First-principles data

At the rev-vdW-DF2 level, surface decomposition of MoOI3* to MoOI2* + I* on the Si termination of Mo3Si(110) (remark: this method puts whole depositions too far uphill) shows a reaction energy relative to isolated adsorbed species, without coadsorbate interactions of -0.27 eV. At the r2SCAN ΔSCF on r2SCAN+rVV10 geometries level, a C atom (bonded to H, 2 C and Mg; C-C 1.41 to 1.42 Å, C-Mg 2.48 Å; one of 5 alike) of intact adsorbed MgCp2 on p(2×1)-O/Mo(110) (0.5 ML, threefold hollow) (adsorbate coverage of 0.89 per nm²) (remark: not checked against measurements; partly dissociated, with a bond stretched by over 18%) shows a core-level C 1s binding-energy shift (relative to C bonded to H, 2 C and Mg in gaseous MgCp2, after adding the adsorbate-free surface's work function) of -1.12 eV, an initial-state part of the C 1s shift (relative to C bonded to H, 2 C and Mg in gaseous MgCp2, after adding the adsorbate-free surface's work function) of 0.77 eV and a final-state (screening) part of the C 1s shift (relative to C bonded to H, 2 C and Mg in gaseous MgCp2, after adding the adsorbate-free surface's work function) of -1.89 eV. At the PBE0-D3(BJ)/SMD//B3LYP-D4 level, the aqueous cleavage of the Si-N bond of Si(NH2)-NH at a corner of the cage Si4(NH)6, whose other corners bear H (a cluster model of silicon nitride) by HF with H3O⁺ (3 further explicit waters, etchant at 1 mol/L, its parts already together, direct path with no adduct) (remark: this method missed its lab check; the change with temperature is unreliable; ωB97M-V's Si-N barriers are far below those from measured etch rates) shows a log10 k (Eyring, per bond, k in s⁻¹, 80 °C, 1 M preassociated etchant) of 9.8. At the HSE06 on r2SCAN geometries level, a Zn atom (neighbours O at 1.94, 1.96, 2.11, 2.18 and 2.39 Å; nearest metal Ga at 2.87 Å; 2.77 Å from the defect) at interstitial H (charge 0; as H on metal; nearest metals Zn at 1.8 Å, Zn at 1.9 Å, Ga at 2.5 Å, Zn at 2.8 Å and Ga at 3.2 Å) in a-InGaZnO4 (cooling rate 3 K/ps) (remark: a learned potential made the glass; the structure isn't a minimum in HSE06; the isotropic part lacks core polarization; this form is never the stable one in HSE06) shows a ⁶⁷Zn isotropic hf coupling of -8.8 MHz, a principal ⁶⁷Zn HFCC (smallest in magnitude) of -8.6 MHz, a principal ⁶⁷Zn hyperfine coupling constant of intermediate magnitude of -8.7 MHz and a largest-magnitude principal value of the ⁶⁷Zn hyperfine tensor of -9.0 MHz. At the r2SCAN on HSE06 geometries level, In-site Zn complexed with an interstitial H atom in bixbyite indium(III) oxide (charge +1, spin 1/2, on the In site with 6 O at a mean 2.19 Å, about C1 symmetry, nucleus: In with 6 O at 2.14 to 2.21 Å, 2.16 Å from the atom with the most spin) (remark: the isotropic part lacks core polarization) shows an isotropic hyperfine coupling constant a_iso for ¹¹⁵In of -121 MHz and a b(¹¹⁵In) (A∥ = a + 2b) of -3.29 MHz. According to r2SCAN+rVV10, the reaction NH2* → NH* + H* (ligand's decomposition on a metal; following NH3 → NH2* + H) on uncovered Ru(0001) surface (1.01 nm² simulation cell) (remark: not checked against measurements) has an E_rxn of -0.70 eV. At the HSE06 ΔSCF level, an O atom (bonded to 3 Zr at 2.09 to 2.20 Å; 3.2 Å from the defect's centre; 2.5 Å into the amorphous ZrO2 from the interface) at an O vacancy (charge +2; 0.3 Å into the amorphous Al2O3 from the interface) in a stack of a-ZrO2/a-Al2O3 stack (remark: atoms' shifts narrowly missed their lab check; one small model of the interface; includes a wider rearrangement of the stack; atoms move off their sites; the defect has rebonded away from its first site; not converged with the cell's size) shows an O 1s BE shift (reference: mean peak position inside the amorphous ZrO2, defect absent) of 0.68 eV. According to HSE06-D3(BJ)//r2SCAN+rVV10, aniline adsorbed on bare amorphous HfO2 (1.19 nm² cell) (remark: not checked against measurements; one patch of a glass that a learned potential made) has an adsorption energy for molecular (undissociated) adsorption, negative if favourable of -2.30 eV. At the r2SCAN+rVV10 level, an unsupported (011) nanosheet comprising 4 cationic layers of orthorhombic Pca21-ZrO2 (polar c axis, OH⁻ groups added to the positive face and H⁺ ions to the negative face, 1 of each per 38 Å² surface cell) (remark: not checked against measurements) shows a bulk-referenced out-of-plane strain between cation planes 1 and 2 (labeled from the face with positive bound polarization charge) of -24.7 %, a bulk-referenced out-of-plane strain between cation planes 2 and 3 (labeled from the face with positive bound polarization charge) of 15.3 % and a bulk-referenced out-of-plane strain between cation planes 3 and 4 (labeled from the face with positive bound polarization charge) of -13.6 %. At the r2SCAN-D4/SMD//B3LYP-D4 level, the aqueous cleavage of the Ti-N bond of Ti(OH)3-NHTi(OH)3 (a cluster model of the oxidised surface of a nitride of Ti) by acetic acid (extra explicit waters: 3, etchant: 1 M, path: new group binds to the metal first) (remark: this method missed its lab check; the change with temperature is unreliable; a lower path may exist; the metal has fewer neighbors than in many solids, so may react far more easily than its film; the metal may hold too few waters; ωB97M-V's barriers on metals are below measured ones; forms with a further bridge, which can be much lower, were left out) shows a log10 of the Eyring rate constant per bond (s⁻¹) at 80 °C and 1 M etchant of 10.3. At the scalar-relativistic CCSD(T) level, a two-atom system of uncharged Fe and Y in free space (lowest potential curve found, separated-atom asymptote set to zero) (remark: not checked against measurements; less sure, as one determinant describes the pair poorly) shows an energy relative to the separated atoms at R = 1.4 Å of 10.78 eV, an energy relative to the separated atoms at R = 1.5 Å of 5.625 eV, an energy relative to the separated atoms at R = 1.8 Å of 0.305 eV and an energy relative to the separated atoms at R = 2 Å of 0.485 eV. At the r2SCAN-D4/SMD//B3LYP-D4 level, the aqueous cleavage of the Hf-O bond of Hf(OH)3-OAl(OH)2(H2O) (a cluster model of doped or mixed HfO2) by F⁻ (3 further explicit waters, etchant at 1 mol/L, a path on which the metal first binds the new group) (remark: this method missed its lab check; includes the metal's uptake of water; the metal may hold too few waters; forms with a further bridge, which can be much lower, were left out) shows a reactant-complex free energy at 25 °C, referenced to the free reactants of -72.0 kJ/mol, an activation free energy from the separated reactants to the first transition state (Hf–F bond formation) at 25 °C of -34.1 kJ/mol, a free energy at 25 °C of the intermediate with the bond unbroken and a new non-aqua ligand on the metal centre, relative to the isolated reactants of -98.3 kJ/mol, a relative free energy of TS2 at 25 °C (Hf-O cleavage, separated reactants taken as zero) of -49.1 kJ/mol and a free energy of the product complex with respect to the isolated reactants at 25 °C of -89.5 kJ/mol.